Computed values

## a-Ga2O3, Ga atom (neighbours O at 1.87, 1.89, 1.91, 1.95 and 1.96 Å; nearest metal Ga at 2.89 Å; 2.53 Å from the defect) at interstitial H (charge 0; as unbonded H; nearest metals Ga at 2.4 Å, Ga at 2.4 Å, Ga at 2.5 Å, Ga at 2.7 Å and Ga at 3.0 Å)
HSE06 on r²SCAN geometries results
remark: a learned potential made the glass; this method's Ga and In couplings were 30 to 70% too small in two measured radicals; the isotropic part lacks core polarization; this form is never the stable one in HSE06
a_iso for ⁶⁹Ga: -33.9 MHz
principal hyperfine parameter Aii(⁶⁹Ga), smallest by absolute value: -33.1 MHz
⁶⁹Ga hyperfine tensor eigenvalue of second-largest magnitude: -33.9 MHz
largest-magnitude principal component of the gallium-69 hyperfine interaction: -34.8 MHz

## gas-phase electron-impact dissociative ionization POBr2 + e⁻ → O⁺ + PBr2 + 2e⁻
PBE0-D3(BJ)//ωB97X-D3(BJ) results
remark: not checked against measurements
0 K thermochemical threshold energy: 18.60 eV

## Ru ad-cluster of 2 atoms on Mo(110), most favorable adsorption geometry found, cluster unreacted with the surface
GGA-PBEsol results
remark: the same calculation in r2SCAN+rVV10 missed its lab check
per-atom dissociation energy of the supported cluster into isolated adatoms: 0.02 eV
E_detach (one atom to an isolated adatom): 0.03 eV
E_form per atom (vs. bulk metal): 0.55 eV
cohesive energy per atom of the adsorbed cluster, including its bonding to the surface, vs. free atoms (positive = bound): 7.22 eV

## overlayer of NO on Si-terminated TiSi(210) (b < c < a setting), 0.97 nm² surface supercell
rev-vdW-DF2 results
remark: not checked against measurements; the surface itself rearranges; at best metastable in rev-vdW-DF2
average adsorption energy per adsorbate at a coverage of 12.3 nm⁻² (negative if bound): -2.17 eV

## Al3Hf (I4/mmm), Cl at the Al position, the 2b Al site, D022 structure
r²SCAN results
remark: not checked against measurements
relative formation energy of Cl (most stable site = 0) under extreme Al-rich conditions, at which a native defect forms at no energy cost: 0.47 eV
relative formation energy of Cl (most stable site = 0) under extreme Hf-rich conditions, at which a native defect forms at no energy cost: 0.00 eV
formation energy above that of the most favorable Cl site, for chemical potentials at the middle of their allowed range: 0.00 eV

## ordered PbZr0.5Ti0.5O3 (#160), vanadium substitutional on Zr
r²SCAN with HSE06 band edges results
remark: less sure for a partly filled d or f shell; the host's gap is unsure; this method missed its lab check
(0/+) charge transition level above the VBM: 2.14 eV
(0/+) charge transition level below the CBM: 1.74 eV
(-/0) charge transition level above the VBM: 2.48 eV
(-/0) charge transition level below the CBM: 1.40 eV
(2-/-) charge transition level above the VBM: 2.90 eV
(2-/-) charge transition level below the CBM: 0.98 eV

## zinc-blende Si0.5Ge0.5, Pd substitutional on Si (PdSi), ordered alloy, total magnetic moment 1 μB for q = -1 and 0 μB for q = -2
HISS results
remark: the spin is unsure; such values missed their lab check
Franck–Condon shift dFC in charge state -1, from the geometry of charge state -2: 0.18 eV
S (q = -1, from the q = -2 geometry): 15
energy of the effective phonon mode at charge -1, 1D configuration coordinate for the -1/-2 transition: 12 meV
Franck–Condon shift dFC in charge state -2, from the geometry of charge state -1: 0.12 eV
S (q = -2, from the q = -1 geometry): 13
energy of the effective phonon mode at charge -2, 1D configuration coordinate for the -1/-2 transition: 9 meV

## GaAs, complex formed by an O substitutional on As and an O substitutional on As (OAs–OAs), in the q = +2 charge state
r²SCAN results
Bader effective charge of an individual Ga atom at a distance of 1.2 Å from the defect center: 1.16 e
average partial charge from Bader analysis of 4 gallium atoms 2.8 Å away from the defect center: 0.90 e
average partial charge from Bader analysis of 2 arsenic atoms 3.2 Å away from the defect center: -0.66 e
average partial charge from Bader analysis of 2 arsenic atoms 3.5 Å away from the defect center: -0.66 e
average partial charge from Bader analysis of 3 arsenic atoms 4.4 Å away from the defect center: -0.66 e
average partial charge from Bader analysis of 2 gallium atoms 4.9 Å away from the defect center: 0.65 e

## Ge-doped ZrO2 in the polar Pca2₁ phase, 12.5% of cation sites, with the dopants aggregated on neighbouring sites, zero stress, Zr28Ge4O64 supercell, single domain, axis 1 ∥ long axis, axis 3 ∥ P (fluorite reference)
r²SCAN+rVV10 results
clamped-ion piezoelectric constant e33: 0.50 C/m2
internal-strain contribution to the piezoelectric constant e33: -2.49 C/m2
clamped-ion elastic stiffness constant c33: 439 GPa

## gaseous In(SMe), name: (methanethiolato)indium
ωB97M-V//ωB97X-D3(BJ) results
remark: not checked against measurements
adiabatic electron affinity Eea: 0.45 eV

## Ge(111), with one Cl on each top Ge atom, etch step (*Ge)3GeCl + NH3(g) → (*Ge)3Ge(NH2) + HCl(g) (NH3 replacing Cl), 1.25 nm² cell
HSE06-D3(BJ)//r²SCAN+rVV10 results
remark: its k-points omit Γ, so the gap may be too wide
computed electronic gap of the starting thin slab model, counting surface states: 1.72 eV
highest occupied level of the slab relative to the vacuum level before reaction: -6.53 eV
position of the slab's lowest empty level prior to reaction, with the vacuum level set to zero: -4.81 eV

## W (#229), Au_W at the unstable stacking fault along the 1/2[1-11] slip path on (110)
r²SCAN results
remark: not checked against measurements; the reference site may not be converged
segregation energy at the site closest to the fault plane (negative = bound): -1.308 eV
Δγ per 1% of sites (dilute random solution estimate): -69.0 mJ/m²

## amorphous hydrogenated silicon carbonitride (a-SiCN:H) containing 39 at.% hydrogen (Si36N22C28H54 model), reaction Si-CH3 + HF → Si-F + CH4 of one molecule with one Si-CH3 bond, scissile bond of 1.85 Å chosen to give a low-energy product, attacked Si center bearing 2 N and 2 C, departing C bearing 3 H and 1 Si, angled 108°, 110° and 114° from that bond
PBE0-D3(BJ) on r²SCAN+rVV10 geometries results
remark: not checked against measurements; the glass is a bond-switching model
ΔE(free molecule + empty glass → pre-reaction complex): -0.04 eV

## clean (111) facet of Pt, tetrakis(dimethylamido)hafnium adsorbed on a full inhibitor layer of 3-hexyne (bound by hexyne → C6H9* + ½ H2; 3.0 per nm²), less one molecule per cell,, 1.67 nm² surface unit cell
optB88-vdW//r²SCAN+rVV10 results
remark: not checked against measurements
energy change on adsorption of the intact molecule (negative if bound): -1.24 eV

## bare cubic TaN(100), distorted, intact adsorbed PH3, coverage 0.65 per nm²
r²SCAN on r²SCAN+rVV10 geometries results
remark: the thin slab distorts; the surface is metastable, as it has a lower form
work function of the adsorbate-covered surface: 2.92 eV

## gas-phase reaction GaMe2(OCH2CF3) → GaMe2 + OCH2CF3
CCSD(T)//PBE0-D3(BJ) results
remark: not checked against measurements
reaction enthalpy for bond cleavage at 298 K: 432.5 kJ/mol

## gaseous TaF, name: tantalum monofluoride
ωB97M-V//ωB97X-D3(BJ) results
remark: the singlet is spin-contaminated, so the true gap is probably about twice this
S–T gap E_singlet − E_triplet (without ZPVE): 0.36 eV

## an SnS-type monolayer of SnS, at -2% strain along the zigzag axis with the other axis held, relaxed from a polar start
GGA-PBEsol results
remark: not checked against measurements
2D stress σ along the armchair direction (σ > 0 for tension): -0.35 N/m
2D stress σ along the zigzag direction (σ > 0 for tension): -0.84 N/m

## 4H-SiC (#186), Rh in an interstitial position (Rh_i), lowest formation energy configuration for each q
HSE06 results
remark: not checked against measurements
formation energy relative to the unstrained crystal at -1.5% hydrostatic volume strain, charge -1, Fermi energy at the valence band edge: 372 meV
formation energy relative to the unstrained crystal at +1.5% hydrostatic volume strain, charge -1, Fermi energy at the valence band edge: -356 meV
formation energy at -2% (001) biaxial strain relative to the unstrained crystal, charge state -1, Fermi level at the valence band maximum: 745 meV
formation energy at +2% (001) biaxial strain relative to the unstrained crystal, charge state -1, Fermi level at the valence band maximum: -958 meV
ΔE_form (-1% strain, uniaxial stress ∥ [100], q = -1, EF at VBM, most stable orientation): 98 meV
ΔE_form (+1% strain, uniaxial stress ∥ [100], q = -1, EF at VBM, most stable orientation): -211 meV

## non-crystalline SiO2 with 4.1 surface OH groups per square nanometer, reaction O-H* + HfCp(NMe2)3 → O-Hf(C5H5)(NMe2)2* + HNMe2 (HfCp(NMe2)3 = (cyclopentadienyl)tris(dimethylamido)hafnium) at a full inhibitor layer of acetic acid (bound by AcOH + OH* → C2H3O2* + H2O; 3.4 per nm²), 1.45 nm² surface unit cell
ωB97M-V//r²SCAN+rVV10 results
remark: not checked against measurements; one patch of a glass that a learned potential made; the slab has a lower form
energy of the adsorbed products relative to the separated reactants: -0.56 eV
reaction energy between isolated reactants and isolated products: -0.59 eV

## monoclinic HfO2, Hf vacancy defect (VHf), total magnetic moment 0 μB for q = -2 and 1 μB for q = -3, metastable configuration at q = -2
DD-r²SCAN results
remark: one charge is never the lowest (negative U)
ΔQ (-2/-3): 6.43 amu^½ Å
maximum atomic displacement between charge states -2 and -3: 0.96 Å

## organosilicate glass (SiCOH) with CH2 as a quarter of its bridges (modelled as Si32C16O48H32), one H2 molecule, at one cell's bottleneck, in a ring of 9 Si, 3 C and 6 O atoms, centred 1.06 Å from the nearest atom of the undisturbed glass, closest contact H to H 1.94 Å
r²SCAN+rVV10 results
remark: not checked against measurements; the glass is a bond-switching model
activation energy for permeation, from the gas phase to the top of the easiest path through the glass: 0.46 eV
diffusion energy barrier ΔE_diff (top of the easiest pathway through the glass, with the lowest-energy site as zero): 0.57 eV
ZPVE contribution to the permeation energy barrier: 0.11 eV

## the aqueous cleavage of the Si-O bond of Si(OSiH3)F2-OSiH3 (a cluster model of SiO2) by OH⁻ with N(CH3)4⁺, 3 further explicit waters, etchant at 1 mol/L, its parts already together, associative path
LC-ωPBE-D3(BJ)/SMD//B3LYP-D4 results
remark: this method missed its lab check; the change with temperature is unreliable
per-bond log10 TST rate (rate in s⁻¹) for 1 M preassociated etchant at T = 80 °C: 2.8

## decomposition of surface-bound CCHCHCHCC to surface-bound CHCHCHC and C2 on aluminum-terminated Al3Ti(110)
r²SCAN+rVV10//rev-vdW-DF2 results
remark: not checked against measurements
reaction energy relative to isolated adsorbed species, without coadsorbate interactions: -0.06 eV